Computed values

| Crystal | Symmetry | Functional | Remark | ΔHf [eV atom⁻¹] |
|---|---|---|---|---|
| Ru3LaSi2 | P6/mmm | DFT (LDA) | - | -0.62 |
| MgGe2SiO5 | P3m1 | r2SCAN+rVV10 | - | -1.64 |
| Cu3TaTi2 | P3m1 | PET-OMat-S (machine-learned potential) | - | 0.14 |
| GaAuH4 | Cmmm | DFT (LDA) | doubtful: it includes the strain energy of another functional's geometry | 0.22 |
| Os2N3F3 | C2 | DFT-PBE | doubtful: it includes the strain energy of another functional's geometry | -0.45 |
| Cu2AuAsS4 | P-42m | DFT-PBE | - | -0.07 |
| ordered CdSe0.8Te0.2 | Imm2 | PET-OMAD-S (machine-learned potential) | - | -0.52 |
| AuAsS | Pnma | DFT-r2SCAN | doubtful: it includes the strain energy of another functional's geometry | 0.02 |
| Al6N5As | Cm | PET-OMat-S (machine-learned potential) | - | -1.06 |
| VHfSe4 | P21/c | DFT-PBE | doubtful: it includes the strain energy of another functional's geometry | -0.85 |
| Pb4HgPt | I422 | PET-OMat-S (machine-learned potential) | - | -0.04 |
| Ca2SrF6 | P-3m1 | PBE+D3(BJ) | doubtful: it includes the strain energy of another functional's geometry | -4.00 |